## Mg2Zn5S5Se2 (space group Cm)
DFT (PBEsol) results
energy of formation: -0.93 eV per atom

## Pb2TeSe6 (space group P-31m)
rev-vdW-DF2 results
energy of formation: -0.09 eV per atom

## Hf3S4Te2 (space group P-3m1)
HSE06+D3(BJ) results
remark: doubtful: it includes the strain energy of another functional's geometry
energy of formation: -1.54 eV per atom

## La2NiAlO6 (space group R-3)
r2SCAN+rVV10 results
energy of formation: -3.08 eV per atom

## AgCuCoSn (space group Pmmm)
r2SCAN+rVV10 results
energy of formation: 0.25 eV per atom

## TaRhCoPt (space group Pmmm)
SevenNet-0 (machine-learned potential) results
energy of formation: -0.55 eV per atom

## In2Al6N4Sb3As (space group Cm)
DFT (PBEsol) results
energy of formation: -0.35 eV per atom

## TiSHCl (space group R3m)
HSE06+D3(BJ) results
energy of formation: -1.27 eV per atom

## UCu2Si2 (space group I4/mmm)
r2SCAN meta-GGA results
remark: doubtful: it includes the strain energy of another functional's geometry
energy of formation: -0.42 eV per atom

## CoPtNi2 (space group I-4m2)
DFT (PBEsol) results
energy of formation: -0.06 eV per atom

## ordered Ba0.5Sr0.5PtPb3 (space group Amm2)
r2SCAN+SOC results
energy of formation: -0.51 eV per atom

## Nb6GaPb (space group Pm-3)
AM05 results
energy of formation: -0.05 eV per atom

## copper germanium telluride (space group Cc)
r2SCAN meta-GGA results
energy of formation: -0.12 eV per atom
measured: Cu2GeTe3 (phase not stated): formation enthalpy = -92 kJ/mol (298 K, EMF)

## Mn2FeIr2CoAl2 (space group P-4m2)
TM results
remark: doubtful: it includes the strain energy of another functional's geometry
energy of formation: -0.45 eV per atom

## CoPtO3 (space group Cmmm)
WC results
remark: doubtful: it includes the strain energy of another functional's geometry
energy of formation: -0.74 eV per atom

## K2PbSnGeTe4 (space group Cm)
r2SCAN meta-GGA results
energy of formation: -0.63 eV per atom

## TaSn2Pt2S10 (space group C2/m)
DFT-LDA results
remark: doubtful: it includes the strain energy of another functional's geometry
energy of formation: -0.63 eV per atom

## Ca2Si3O8 (space group C2/m)
MACE-MPA-0 (machine-learned potential) results
energy of formation: -2.98 eV per atom

## Mo4InAlC2 (space group P-6m2)
DFT (PBEsol) results
energy of formation: -0.14 eV per atom

## Na2NbVS4 (space group P-6m2)
SevenNet-l3i5 (machine-learned potential) results
energy of formation: -1.10 eV per atom

## Sc4AsSe3 (space group I4/mmm)
SevenNet-0 (machine-learned potential) results
energy of formation: -1.60 eV per atom

## Cu5Co6Ga (space group Cmmm)
vdW-DF-cx results
remark: doubtful: it includes the strain energy of another functional's geometry
energy of formation: 0.12 eV per atom

## BeCdGe2P4 (space group I-4)
TM results
energy of formation: -0.11 eV per atom

## Ir2Co7Ni (space group P3m1)
PET-OMat-S (machine-learned potential) results
energy of formation: 0.04 eV per atom

## RbIBr2 (space group R-3m)
PBEsol+D3 results
energy of formation: -1.41 eV per atom

## VHf3S4Te4 (space group P3m1)
DFT (PBEsol) results
remark: doubtful: it includes the strain energy of another functional's geometry
energy of formation: -1.06 eV per atom

## CuPbS3 (space group P2_1/m)
vdW-DF-C09 results
remark: doubtful: it includes the strain energy of another functional's geometry
energy of formation: -0.17 eV per atom

## NbTaGe (space group I4/mmm)
HSE06 hybrid DFT results
energy of formation: -0.42 eV per atom

## ordered AlAs0.75Sb0.25 (space group P-4m2)
DFT-LDA results
remark: doubtful: it includes the strain energy of another functional's geometry
energy of formation: -0.36 eV per atom

## MnCo4Pt (space group P2/m)
SevenNet-0 (machine-learned potential) results
energy of formation: -0.04 eV per atom

## Zr6SiGe5 (space group C2)
SevenNet-l3i5 (machine-learned potential) results
energy of formation: -0.84 eV per atom

## C3H6Se (space group P2_1/c)
DFT-LDA results
remark: doubtful: it includes the strain energy of another functional's geometry
energy of formation: -0.11 eV per atom